Task: estimate the ωB97M-V//ωB97X-D3(BJ) result for gaseous CaCl (name: calcium monochloride).
Answer: Ca 4s contribution to the orbital from which the electron is removed in vertical ionisation 85 %, vacated-MO fraction outside the free atoms' occupied AO shells (vertical ionization) 10 % and rms radius of the orbital vacated by ionization without geometry relaxation 2.2 Å